First-principles data

Te2Se in P63mc, started as Cmc21; DFT (LDA); total-energy difference E − E_P63mc -0.01 meV per atom